First-principles data

Compound & System & Functional & Remark & Result \\
\hline
SiOCN (amorphous, 11 at% H, model formula Si40O40N18C10H14) & reaction Si-O + H2O → Si-OH + H-O of one molecule with one Si-O bond, at one 1.67 Å bond picked for a low product, with the attacked Si bonded to 3 O and 1 C, and the leaving O to 2 Si at an angle of 172° to the bond, at the transition state & r2SCAN+rVV10 & the glass is a bond-switching model & wavenumber of the imaginary mode with the remaining glass immobilised 687 1/cm; Si(attacked)–O(leaving) distance 2.11 angstrom; d(Si–O) between the attacked atom and the O from the molecule 1.78 angstrom; internuclear distance r from the transferred H to the O of the attacking molecule 1.14 angstrom; r(leaving O···transferred H) 1.29 angstrom \\
a-LaAlO3 & reaction La-O + H2O → La-OH + H-O of one molecule with one La-O bond, at one 2.48 Å bond picked as typical, with the attacked La bonded to 8 O, and the leaving O to 4 La at angles of 94°, 98° and 147° to the bond, at the transition state & r2SCAN+rVV10 & a learned potential made the glass; other bonds change too; the attacked bond doesn't fully break & wavenumber of the imaginary mode with the remaining glass immobilised 379 1/cm; La(attacked)–O(leaving) distance 2.67 angstrom; d(La–O) between the attacked atom and the O from the molecule 2.67 angstrom; internuclear distance r from the transferred H to the O of the attacking molecule 1.12 angstrom; r(leaving O···transferred H) 1.35 angstrom \\
P-doped amorphous SiO2 (PSG) with eight Si atoms for every P atom (simulation cell Si32P4O74) & reaction P-O + NH3 → P-NH2 + H-O of one molecule with one P-O bond, at one 1.57 Å bond picked as typical, with the attacked P bonded to 4 O, and the leaving O to 1 P and 1 Si at an angle of 134° to the bond, at the transition state & r2SCAN+rVV10 & the glass is a bond-switching model; the highest of 2 saddles; the H passes by way of another atom; a higher saddle may lie on the way & wavenumber of the imaginary mode with the remaining glass immobilised 1246 1/cm; P(attacked)–O(leaving) distance 1.60 angstrom; d(P–N) between the attacked atom and the N from the molecule 1.91 angstrom; internuclear distance r from the transferred H to the N of the attacking molecule 1.32 angstrom; r(leaving O···transferred H) 2.87 angstrom \\
Si36N22C28H54 model of a-SiCN:H at 39 at% H & reaction Si-C + H2 → Si-H + H-C of one molecule with one Si-C bond, at one 1.95 Å bond picked for a low transition state, with the attacked Si bonded to 2 N and 2 C, and the leaving C to 1 H and 3 Si at angles of 85°, 108° and 122° to the bond, at the transition state & r2SCAN+rVV10 & the glass is a bond-switching model & wavenumber of the imaginary mode with the remaining glass immobilised 490 1/cm; Si(attacked)–C(leaving) distance 3.31 angstrom; Si(attacked)–H(attacking, from the molecule) distance 2.16 angstrom; H–H separation between the attacking and transferring atoms of the molecule 0.79 angstrom; r(leaving C···transferred H) 1.96 angstrom \\
a-C:H network whose H atomic fraction is 36% (represented by C96H54) & reaction C=C + HF → C(F)-CH of one molecule with one C=C bond, at one 1.34 Å bond picked for a low transition state, with the attacked C bonded to 3 C, and the double bond's other C to 1 H and 2 C at angles of 116° and 128° to the bond, at the transition state & r2SCAN+rVV10 & the glass is a bond-switching model & wavenumber of the imaginary mode with the remaining glass immobilised 489 1/cm; distance from the attacked C to the double bond's other C 1.45 Å; d(C–F) between the attacked atom and the F from the molecule 2.44 angstrom; internuclear distance r from the transferred H to the F of the attacking molecule 1.57 angstrom; distance from the double bond's other C to the transferred H 1.16 Å \\
a-AlN & reaction Al-N + NH3 → Al-NH2 + H-N of one molecule with one Al-N bond, at one 1.84 Å bond picked as typical, with the attacked Al bonded to 4 N, and the leaving N to 4 Al at angles of 85°, 126° and 129° to the bond, at the transition state & r2SCAN+rVV10 & a learned potential made the glass; other bonds change too; the attacked bond doesn't fully break & wavenumber of the imaginary mode with the remaining glass immobilised 1206 1/cm; Al(attacked)–N(leaving) distance 1.92 angstrom; d(Al–N) between the attacked atom and the N from the molecule 2.35 angstrom; internuclear distance r from the transferred H to the N of the attacking molecule 1.33 angstrom; r(leaving N···transferred H) 1.32 angstrom \\
BPSG (Si28B6P4O75 model, Si:B:P = 14:3:2) & reaction B-O + HF → B-F + H-O of one molecule with one B-O bond, at one 1.36 Å bond picked as typical, with the attacked B bonded to 3 O, and the leaving O to 1 B and 1 Si at an angle of 127° to the bond, at the transition state & r2SCAN+rVV10 & the glass is a bond-switching model; the attacked bond doesn't fully break & wavenumber of the imaginary mode with the remaining glass immobilised 980 1/cm; B(attacked)–O(leaving) distance 1.50 angstrom; d(B–F) between the attacked atom and the F from the molecule 1.68 angstrom; internuclear distance r from the transferred H to the F of the attacking molecule 1.18 angstrom; r(leaving O···transferred H) 1.22 angstrom \\
Si-rich hydrogenated amorphous silicon nitride (a-SiN:H, 13 at.% H, Si52N56H16 supercell) & reaction Si-H + HF → Si-F + H2 of one molecule with one Si-H bond, at one 1.47 Å bond picked as typical, with the attacked Si bonded to 1 H and 3 N, and the leaving H to 1 Si, at the transition state & r2SCAN+rVV10 & the glass is a bond-switching model & wavenumber of the imaginary mode with the remaining glass immobilised 750 1/cm; Si(attacked)–H(leaving) distance 1.65 angstrom; d(Si–F) between the attacked atom and the F from the molecule 2.07 angstrom; internuclear distance r from the transferred H to the F of the attacking molecule 1.18 angstrom; H···H separation (leaving atom to transferred atom) 0.99 angstrom \\
SiBCN (amorphous, 8 at% H, model formula Si28B24N54C8H10) & reaction Si-N + H2O → Si-OH + H-N of one molecule with one Si-N bond, at one 1.74 Å bond picked as typical, with the attacked Si bonded to 4 N, and the leaving N to 1 B and 2 Si at angles of 116° and 121° to the bond, at the transition state & r2SCAN+rVV10 & the glass is a bond-switching model; other bonds change too; the attacked bond doesn't fully break & wavenumber of the imaginary mode with the remaining glass immobilised 1086 1/cm; Si(attacked)–N(leaving) distance 1.91 angstrom; d(Si–O) between the attacked atom and the O from the molecule 1.85 angstrom; internuclear distance r from the transferred H to the O of the attacking molecule 1.29 angstrom; r(leaving N···transferred H) 1.24 angstrom \\
B-doped silica glass with B/Si = 4/15 (simulated as Si30B8O72) & reaction Si-O + HF → Si-F + H-O of one molecule with one Si-O bond, at one 1.62 Å bond picked for a low transition state, with the attacked Si bonded to 4 O, and the leaving O to 2 Si at an angle of 130° to the bond, at the transition state & r2SCAN+rVV10 & the glass is a bond-switching model; the attacked bond doesn't fully break & wavenumber of the imaginary mode with the remaining glass immobilised 442 1/cm; Si(attacked)–O(leaving) distance 1.74 angstrom; d(Si–F) between the attacked atom and the F from the molecule 2.01 angstrom; internuclear distance r from the transferred H to the F of the attacking molecule 1.30 angstrom; r(leaving O···transferred H) 1.10 angstrom \\
a-HfO2 & reaction Hf-O + CH3OH → Hf-OCH3 + H-O of one molecule with one Hf-O bond, at one 2.4 Å bond picked for a low transition state, with the attacked Hf bonded to 6 O, and the leaving O to 4 Hf at angles of 88°, 122° and 132° to the bond, at the transition state & r2SCAN+rVV10 & a learned potential made the glass; other bonds change too; the attacked bond doesn't fully break & wavenumber of the imaginary mode with the remaining glass immobilised 810 1/cm; Hf(attacked)–O(leaving) distance 2.61 angstrom; d(Hf–O) between the attacked atom and the O from the molecule 2.18 angstrom; internuclear distance r from the transferred H to the O of the attacking molecule 1.22 angstrom; r(leaving O···transferred H) 1.22 angstrom \\
organosilicate glass (SiCOH) with one methyl group to three Si (modelled as Si30C10O55H30) & reaction Si-CH3 + NH3 → Si-NH2 + CH4 of one molecule with one Si-CH3 bond, at one 1.83 Å bond picked as typical, with the attacked Si bonded to 3 O and 1 C, and the leaving C to 3 H and 1 Si at angles of 109°, 111° and 112° to the bond, at the transition state & r2SCAN+rVV10 & the glass is a bond-switching model & wavenumber of the imaginary mode with the remaining glass immobilised 1340 1/cm; Si(attacked)–C(leaving) distance 2.33 angstrom; d(Si–N) between the attacked atom and the N from the molecule 1.85 angstrom; internuclear distance r from the transferred H to the N of the attacking molecule 1.23 angstrom; r(leaving C···transferred H) 1.46 angstrom \\